DFT results

At the optB88-vdW level, neutral antisite Si on the Ta sublattice in Ta2NbSi6 [No. 21] (36 atoms/cell) shows an electronic density of states near the Fermi level (within about 0.4 eV) of 0.313 states/eV per atom. At the revTPSS level, the (100) surface of MgZnO2 [Pmmn] (6.1 Å film) (remark: doubtful: it includes the strain energy of another functional's geometry) shows a γ_surf of 1.21 J/m². According to DFT-LDA, a (11-20)-oriented Ba2OS surface [No. 156] (film 6.9 angstroms in thickness) has an ionization potential (IP) of 4.04 eV. At the GGA-PBEsol level, ScGaN2 [No. 31] shows a shear modulus (VRH average) of 57.01 GPa and a Young's modulus E in the Hill approximation of 152.6 GPa. According to GGA-PBE, the (110) surface of zinc-blende AlAs [F-43m] (10.0 Å film) (remark: doubtful: it includes the strain energy of another functional's geometry) has a γ_surf of 0.76 J/m². According to GGA-PBE, the (001) surface of rock-salt HfN [Fm-3m] (9.1 Å film) has an electronic density of states near the Fermi level (within about 0.2 eV) of 0.451 states/eV per atom. According to GGA-PBEsol, a 2D form of InGaS2 [No. 160] (2-layer stack) (remark: doubtful) has an EA of 4.96 eV. According to GGA-PBEsol, tetragonal PtS has a unit cell dimension a of 3.474 Å, a c-axis length of 6.068 Å, a theoretical density of 10.30 g cm⁻³, a mean NN distance of 2.306 Å and a shortest interatomic distance d_min of 2.306 Å. In the lab, PtS (P42/mmc) shows a = 3.47, c = 6.11 Å (cooperite, 298 K, X-ray diffraction) and a density of 10.04 g/cm³ (298 K). At the modified Tersoff (force field) level, a neutral Si self-interstitial in 2H-Si (36-atom supercell, elemental reference states) shows an E_f of 2.75 eV. At the rev-vdW-DF2 level, a (100)-oriented Pd2GeSi surface [No. 31] (film 6.9 angstroms in thickness) shows a vacuum work function of 4.70 eV. At the WC level, neutral antisite Sn on the Mg sublattice in Mg3Sn [No. 221] (32 atoms/cell) (remark: doubtful) shows an electronic density of states near the Fermi level (within about 0.4 eV) of 0.403 states/eV per atom. According to GGA-PBE, neutral O at an interstitial site in CdZn11 [No. 25] (24-atom simulation cell, Zn-rich chemical potentials) has an E_f of -1.86 eV. At the GGA-PBEsol level, a (010)-oriented SiGe2N4 surface [No. 11] (film 6.0 angstroms in thickness) shows an EA of 4.79 eV. According to optB86b-vdW, a 2D form of AlVSe4 [No. 10] (1 monolayer) (remark: doubtful: it includes the strain energy of another functional's geometry) has a formation energy per atom of -0.54 eV/atom. According to PW91, a (001)-oriented orthorhombic Ti3Sn surface (film 7.1 angstroms in thickness) (remark: doubtful: it includes the strain energy of another functional's geometry) has a γ_surf of 1.68 J/m². At the GGA-PBEsol level, a (11-20)-oriented GaVC2 surface [No. 186] (film 6.6 angstroms in thickness) shows an EA of 3.93 eV.